First-principles data

According to r²SCAN, a neutral Ti vacancy (next to 8 Ti) in intermetallic Ti₃Ag₂ in I4/mmm, #139 (supercell of 25 atoms, under silver-rich conditions) has a formation energy E_f of 1.9 eV.

At the HSE06 level, neutral interstitial H in intermetallic Be₁₂Au in I4/mmm, #139 (supercell of 52 atoms, under gold-rich conditions) (remark: doubtful: it includes the strain energy of another functional's geometry) shows a formation energy E_f of 1.3 eV.

According to HSE06, a neutral Pb vacancy in lead palladium oxide PbPdO₂ in Imma, #74 (32-atom supercell, elemental reference states) (remark: doubtful: it includes the strain energy of another functional's geometry) has a formation energy E_f of 4.2 eV.

At the HSE06 level, a neutral Ge-on-S antisite (site 1 of 3) in Ge8S3Te5 in Pm (32-atom cell, from the pure elements) (remark: doubtful: it includes the strain energy of another functional's geometry) shows a formation energy E_f of 1.3 eV.

At the PBEsol level, a neutral Ge vacancy (next to 2 Si and 2 Sn) in SnSi₃CGe₃ in Pmm2, #25 (32-atom supercell, elemental reference states) shows a formation energy E_f of 0.4 eV.

At the AM05 level, a neutral Fr vacancy in francium silver fluoride Fr₂AgF₆ in Fm3̄m, #225 (36-atom supercell, elemental reference states) (remark: doubtful: it includes the strain energy of another functional's geometry) shows a formation energy E_f of 5.1 eV.

According to r²SCAN, a neutral N interstitial in YNi11Si in C2/m (26-atom cell, from the pure elements) (remark: doubtful) has a formation energy E_f of -0.1 eV.

According to r²SCAN, a neutral Ni vacancy (site 1 of 2) in platinum nickel germanide PtNi₆Ge in P6̄m2, #187 (24-atom supercell, elemental reference states) has a formation energy E_f of 1.0 eV.

According to r²SCAN, a neutral Ti vacancy (site 1 of 2) in Ti4C2AsSe in P-6m2 (32-atom cell, from the pure elements) has a formation energy E_f of 4.3 eV.

According to r²SCAN, a neutral H vacancy in sodium calcium iridium hydride NaCaIrH₆ in F4̄3m, #216 (72-atom supercell, elemental reference states) has a formation energy E_f of 1.7 eV.

At the AM05 level, a neutral Se vacancy (site 4 of 5) in TaSn2SSe5 in P3m1 (36-atom cell, from the pure elements) (remark: doubtful: it includes the strain energy of another functional's geometry) shows a formation energy E_f of 1.2 eV.

According to SevenNet-0 (machine-learned potential), a neutral F vacancy (site 2 of 3) in rubidium potassium fluoride Rb₄KF₅ in Immm, #71 (30-atom supercell, elemental reference states) has a formation energy E_f of 3.7 eV.

At the HSE06 level, a neutral O interstitial in Be2SeTe in P-4m2 (32-atom cell, from the pure elements) (remark: doubtful: it includes the strain energy of another functional's geometry) shows a formation energy E_f of -0.8 eV.

At the PET-OMat-S (machine-learned potential) level, a neutral Ga vacancy (site 3 of 4) in Ga4BAs5 in R3m (70-atom cell, from the pure elements) shows a formation energy E_f of 2.2 eV.

At the PBEsol level, a neutral As vacancy in RuAsP in P2/m, #10 (24-atom supercell, elemental reference states) shows a formation energy E_f of 3.4 eV.

According to HSE06, a neutral Ru antisite on the Nb site (next to 4 Nb and 4 Ru) in intermetallic Nb₃Ru in P4/mmm, #123 (supercell of 32 atoms, under ruthenium-rich conditions) (remark: doubtful: it includes the strain energy of another functional's geometry) has a formation energy E_f of 0.6 eV.

According to r2SCAN+rVV10, a neutral Mg vacancy in magnesium manganese chloride MgMn₂Cl₆ in C2/m, #12 (36-atom supercell, elemental reference states) (remark: not the ground state) has a formation energy E_f of 5.9 eV.

According to HSE06, a neutral W antisite on the Ta site (6-fold site) in TaWS₃Te in P1, #1 (24-atom supercell, elemental reference states) (remark: doubtful: it includes the strain energy of another functional's geometry) has a formation energy E_f of 1.0 eV.

According to r²SCAN, a neutral Sb vacancy in yttrium palladium antimonide YPd₄Sb₂ in P4₂/mnm, #136 (28-atom supercell, elemental reference states) has a formation energy E_f of 1.9 eV.

According to HSE06, a neutral Cu vacancy in intermetallic CaRhCu₄ in F4̄3m, #216 (24-atom supercell, elemental reference states) (remark: doubtful: it includes the strain energy of another functional's geometry) has a formation energy E_f of 0.8 eV.

At the r²SCAN level, a neutral Ni vacancy in intermetallic Co₂PtNi₂Al₃ in Cmmm, #65 (32-atom supercell, elemental reference states) shows a formation energy E_f of 0.6 eV.

At the r²SCAN level, a neutral Cl vacancy (site 1 of 2) in barium zinc chloride BaZnCl₄ in Pbcn, #60 (24-atom supercell, elemental reference states) shows a formation energy E_f of 4.0 eV.

According to HSE06, a neutral H interstitial in Al8P7As in Pm (32-atom cell, from the pure elements) (remark: doubtful: it includes the strain energy of another functional's geometry) has a formation energy E_f of 2.4 eV.

According to HSE06, a neutral Si vacancy in Sr2CaPt7Si2 in C2/m (36-atom cell, from the pure elements) (remark: doubtful: it includes the strain energy of another functional's geometry) has a formation energy E_f of 1.8 eV.

At the PBEsol level, a neutral Ti antisite on the Ru site (site 2 of 2) in intermetallic Ti₃Ru₂ in P4/mmm, #123 (supercell of 40 atoms, under ruthenium-rich conditions) shows a formation energy E_f of 3.0 eV.

According to HSE06, a neutral Te vacancy (site 2 of 7) in SnGe7SeTe7 in P1 (32-atom cell, from the pure elements) (remark: doubtful: it includes the strain energy of another functional's geometry) has a formation energy E_f of 1.7 eV.

At the r²SCAN level, a neutral Tl interstitial in K2TlAsCl6 in R3 (30-atom cell, from the pure elements) shows a formation energy E_f of 0.8 eV.

According to optB88-vdW, a neutral Cu interstitial in Ba4Bi2O in P21/m (28-atom cell, from the pure elements) (remark: doubtful: it includes the strain energy of another functional's geometry) has a formation energy E_f of 1.5 eV.

According to r2SCAN+D3(BJ)-ATM, a neutral Al antisite on the Ti site (next to 6 Al, 4 Pd and 4 Ti) in intermetallic Ti₃Pd₂Al₂ in R3̄m, #166 (28-atom supercell, elemental reference states) (remark: doubtful: it includes the strain energy of another functional's geometry) has a formation energy E_f of -0.1 eV.

According to HSE06, a neutral In-on-Pd antisite (site 4 of 4) in Pd9In2Sb in P4/mmm (24-atom cell, from the pure elements) (remark: doubtful: it includes the strain energy of another functional's geometry) has a formation energy E_f of -0.4 eV.

At the r²SCAN level, a neutral Ni vacancy (site 3 of 3) in intermetallic Co₃Ni₅ in P2/m, #10 (supercell of 32 atoms, under nickel-rich conditions) shows a formation energy E_f of 1.7 eV.

At the HSE06 level, a neutral Cu vacancy (site 2 of 5) in SrZrCu10 in Pmmm (24-atom cell, from the pure elements) (remark: doubtful: it includes the strain energy of another functional's geometry) shows a formation energy E_f of 0.9 eV.